Calculated properties

| Formula | Symmetry | Theory | Remark | net magnetic moment μ [μB per atom] |
|---|---|---|---|---|
| Hf3TiO2N4 | Ibca | HSE06 | - | 0.00 |
| Cd3Zn17O20 | Pm | HSE06 | - | 0.00 |
| orthorhombic perovskite sodium metatantalate | Pnma | r²SCAN | - | 0.00 |
| trigonal SnBiAgSe<sub>3</sub> | P3m1 | r2SCAN+rVV10 | - | 0.00 |
| monoclinic ZnMgSi<sub>2</sub>P<sub>4</sub> | P2<sub>1</sub> | r2SCAN+rVV10 | - | 0.00 |
| V5S8 | C2/m | r²SCAN | the magnetic order is undecided | 0.10 |
| Y4Sc3Mg | P-6m2 | PBEsol | - | 0.00 |
| ScW2B6 | R-3m | r²SCAN | - | 0.00 |
| tetragonal CuCaTeF | P4/nmm | r²SCAN | - | 0.00 |
| orthorhombic K<sub>3</sub>RbO | Cmcm | PBEsol | - | 0.00 |
| NaIn3S5 | Pbam | r²SCAN | - | 0.00 |
| Pd9S8 | Fm-3m | LDA | - | 0.00 |
| Pd2PbBi4 | I4/mmm | optB86b-vdW | - | 0.00 |
| triclinic Rb<sub>2</sub>Cs<sub>2</sub>Te<sub>3</sub>S<sub>3</sub> | P1 | r2SCAN+rVV10 | - | 0.00 |
| rocksalt barium monotelluride | - | r2SCAN+rVV10 | - | 0.00 |
| monoclinic Sc<sub>5</sub>RbTe<sub>8</sub> | C2/m | HSE06 | - | 0.00 |